Computed values

NbLiSeS (P63mc) by r²SCAN+rVV10 → formation energy from the elements -1.38 eV/atom
Y2C electride (R-3m) by r²SCAN+rVV10 → mass density 4.58 g/cm3, formation energy ΔEcp relative to the most competing phases -66 meV/atom, cohesive energy (E_coh) 5.89 eV/atom, electronic DOS g(EF) 0.41 per eV per atom
CaCuSF (P4/nmm) by r2SCAN meta-GGA → average volume per atom 15.0 Å³ per atom
IrPt14CuSi8 (P-42m), (112) surface by r2SCAN meta-GGA → r2SCAN molecular adsorption energy of CH4 -0.13 eV
ZnSbO3F (Cm) by r²SCAN+rVV10 → modulus of rigidity (G) 71 GPa, modulus of elasticity 188 GPa
CdZn2Te3 (Cc), (010) surface by the study of adsorption in HSE06 (starting from r²SCAN+rVV10's structures) → adsorption energy E_ads of CO calculated with the HSE06 hybrid functional -0.17 eV
(411)-oriented TaTi3O3N surface (Amm2) by r2SCAN meta-GGA → surface energy γ 1.99 J m⁻²
OsGa2 (Fddd), (011) surface by r²SCAN+rVV10 → surface energy γ 2.16 J m⁻²
LaOs2Si (Cmcm) by r²SCAN+rVV10 → total magnetic moment per atom 0.00 μB per atom
Bi5Sc9O5 (P4/n), compare: mixture by DFT-LDA → V0 (LDA) 18.52 Å³ per atom, E_form calculated within the LDA -2.160 eV/atom
H4OCdCl2I2 (C2/m) by r²SCAN+rVV10 → modulus of rigidity (G) 5 GPa, modulus of elasticity 13 GPa
palladium monoselenide (PdSe) (P42/m) by r2SCAN meta-GGA → bulk modulus B0 103 GPa